Simulation summary

* La₂Si₂O₇ in the amorphous state, reaction La-O + NH3 → La-NH2 + H-O of one molecule with one La-O bond, after reaction at a representative 2.43 Å La–O bond, attacked La with 8 O neighbours, leaving O with 1 Si and 2 La at 108°, 157° to the bond: r2SCAN+rVV10 (remark: a learned potential made the glass; other bonds change too) net charge on the attacked La by Bader partitioning 2.21 e, Bader effective charge of the departing O atom -1.52 e, QTAIM charge of the molecule's N atom -1.44 e, Bader charge of the transferred hydrogen 0.68 e
* La₂O₃ in the amorphous state, reaction La-O + HCl → La-Cl + H-O of one molecule with one La-O bond, at one 2.82 Å bond picked as typical, with the attacked La bonded to 6 O, and the leaving O to 5 La at angles of 81°, 85°, 93° and 175° to the bond, before the molecule comes: r2SCAN+rVV10 (remark: a learned potential made the glass) net charge on the attacked La by Bader partitioning 2.00 e, Bader effective charge of the departing O atom -1.39 e